{"formula": "rock-salt RbF", "sg": "Fm3̄m, no. 225", "case": "(001) surface plane, 14.4 Å film", "xc": "SevenNet-l3i5 (machine-learned potential)", "surface energy γ [J/m²]": 0.2}
{"formula": "tetragonal CaMnZn₂", "sg": "P4/nmm, no. 129", "case": "(100) surface plane, 4.0 Å film", "xc": "PBEsol", "surface energy γ [J/m²]": 0.8}
{"formula": "orthorhombic MgCd₃HgTe₅", "sg": "Imm2, no. 44", "case": "(100) surface plane, 9.4 Å film", "xc": "MACE-MPA-0 (machine-learned potential)", "surface energy γ [J/m²]": 0.2}
{"formula": "cubic NbMo", "sg": "Pm3̄m, no. 221", "case": "(110) surface plane, 9.1 Å film", "xc": "PBE", "surface energy γ [J/m²]": 2.6}
{"formula": "orthorhombic ZrTiSi₂", "sg": "Pmn2₁, no. 31", "case": "(100) surface plane, 5.6 Å film", "xc": "PBE", "remark": "doubtful: it includes the strain energy of another functional's geometry", "surface energy γ [J/m²]": 1.8}
{"formula": "HfNiSi2", "sg": "Pmn21", "case": "(100) surface, 3.9 Å film", "xc": "PET-OMat-S (machine-learned potential)", "surface energy γ [J/m²]": 1.4}
{"formula": "orthorhombic Mo₂GeSi₃", "sg": "Amm2, no. 38", "case": "(010) surface plane, 4.6 Å film", "xc": "PET-MAD-S 1.6 (machine-learned potential)", "surface energy γ [J/m²]": 2.0}
{"formula": "orthorhombic TaWMo", "sg": "Amm2, no. 38", "case": "(010) surface plane, 4.5 Å film", "xc": "PET-OMAD-S (machine-learned potential)", "surface energy γ [J/m²]": 3.0}
{"formula": "VN", "sg": "P63mc", "case": "(11-20) surface, 4.5 Å film", "xc": "PBEsol", "surface energy γ [J/m²]": 1.6}
{"formula": "orthorhombic PtPdGeSi", "sg": "Pmn2₁, no. 31", "case": "(100) surface plane, 5.4 Å film", "xc": "MACE-MPA-0 (machine-learned potential)", "surface energy γ [J/m²]": 1.2}
{"formula": "Bi2O2Se", "sg": "I4/mmm", "case": "(101) surface, 7.5 Å film", "xc": "PBE", "surface energy γ [J/m²]": 0.3}
{"formula": "w-BN", "case": "(101̄0) surface plane, 4.4 Å film", "xc": "PET-MAD-S 1.6 (machine-learned potential)", "surface energy γ [J/m²]": -0.3}
{"formula": "orthorhombic WMoN₂", "sg": "Imm2, no. 44", "case": "(100) surface plane, 7.2 Å film", "xc": "LDA", "remark": "doubtful: it includes the strain energy of another functional's geometry", "surface energy γ [J/m²]": 2.6}
{"formula": "orthorhombic CdAs", "sg": "Pbca, no. 61", "case": "(001) surface plane, 8.2 Å film", "xc": "PBE", "surface energy γ [J/m²]": 0.3}
{"formula": "cubic Au", "sg": "Im3̄m, no. 229", "case": "(001) surface plane, 14.9 Å film", "xc": "r2SCAN", "remark": "doubtful: it includes the strain energy of another functional's geometry", "surface energy γ [J/m²]": 1.2, "expt.": "Au (Fm-3m): mean surface energy = 1.41 J/m² (at melting point, in vacuum, zero creep)"}
{"formula": "orthorhombic YAlSi", "sg": "Cmcm, no. 63", "case": "(110) surface plane, 11.2 Å film", "xc": "PET-OMat-S (machine-learned potential)", "surface energy γ [J/m²]": 1.3}
{"formula": "tetragonal VCoCuAl", "sg": "P4mm, no. 99", "case": "(110) surface plane, 7.8 Å film", "xc": "PBE", "surface energy γ [J/m²]": 1.8}
{"formula": "WC-type MoN", "sg": "P6̄m2, no. 187", "case": "(112̄0) surface plane, 5.7 Å film", "xc": "PBE", "surface energy γ [J/m²]": 1.8}
{"formula": "monoclinic NbVO₅", "sg": "Cm, no. 8", "case": "(010) surface plane, 9.2 Å film", "xc": "PBEsol", "surface energy γ [J/m²]": 0.6}
{"formula": "rhombohedral LaYO₃", "sg": "R32, no. 155", "case": "(101̄0) surface plane, 5.2 Å film", "xc": "PBEsol", "surface energy γ [J/m²]": 1.1}
{"formula": "TaWN2", "sg": "P-6m2", "case": "(11-20) surface, 5.8 Å film", "xc": "PET-OMAD-S (machine-learned potential)", "surface energy γ [J/m²]": 2.4}
{"formula": "orthorhombic In₃PAsSb", "sg": "Imm2, no. 44", "case": "(100) surface plane, 8.9 Å film", "xc": "PET-OMAD-S+D3(BJ) (machine-learned potential)", "surface energy γ [J/m²]": 0.7}
{"formula": "Co2NiSi6", "sg": "P-3m1", "case": "(11-20) surface, 7.5 Å film", "xc": "LDA", "surface energy γ [J/m²]": 1.9}
{"formula": "hexagonal RbZnBr₃", "sg": "P6₃/mmc, no. 194", "case": "(101̄0) surface plane, 19.1 Å film", "xc": "PET-MAD-S 1.6 (machine-learned potential)", "surface energy γ [J/m²]": 0.1}
{"formula": "fcc Ni", "case": "(001) surface plane, 3.5 Å film", "xc": "SevenNet-l3i5 (machine-learned potential)", "surface energy γ [J/m²]": 2.0, "expt.": "Ni (Fm-3m): mean surface energy = 1.73 J/m²"}
{"formula": "wurtzite MgTe", "case": "(101̄0) surface plane, 11.9 Å film", "xc": "PBEsol", "surface energy γ [J/m²]": 0.3}
{"formula": "tetragonal NbS₂", "sg": "P4₂/mnm, no. 136", "case": "(100) surface plane, 12.0 Å film", "xc": "LDA", "remark": "doubtful: it includes the strain energy of another functional's geometry", "surface energy γ [J/m²]": 0.7}
{"formula": "rhombohedral Zn₂SeTe", "sg": "R3m, no. 160", "case": "(112̄0) surface plane, 4.2 Å film", "xc": "PW91", "remark": "doubtful: it includes the strain energy of another functional's geometry", "surface energy γ [J/m²]": 0.2}
{"formula": "akimotoite (MgSiO₃)", "case": "(101̄1) surface plane, 11.7 Å film", "xc": "LDA", "surface energy γ [J/m²]": 2.1}
{"formula": "InAlO3", "sg": "R3c", "case": "(11-20) surface, 7.8 Å film", "xc": "MACE-MPA-0 (machine-learned potential)", "surface energy γ [J/m²]": 1.2}
{"formula": "rock-salt PbTe", "sg": "Fm-3m", "case": "(110) surface, 9.2 Å film", "xc": "vdW-DF2", "remark": "doubtful: it includes the strain energy of another functional's geometry", "surface energy γ [J/m²]": 0.2}
{"formula": "TaNb2HfC3", "sg": "R3m", "case": "(11-20) surface, 4.8 Å film", "xc": "PBE", "surface energy γ [J/m²]": 3.0}